When LiNbO3-type magnesium metatitanate (+2% (10$\bar{1}$0) biaxial strain, out-of-plane dimension fixed) is calculated with MACE-MPA-0 (machine-learned potential), the E$_{strained}$ − E$_{unstrained}$ is 8.948 meV per atom and the average of the two in-plane principal stresses (tension taken as positive) is 6.454 GPa.